Task: estimate the PBEsol result for titanium(III) nitride (TiN).
Answer: B_0 303 GPa
When TiN (Fm-3m) is measured, the bulk modulus is 270 GPa (polycrystal, 298 K).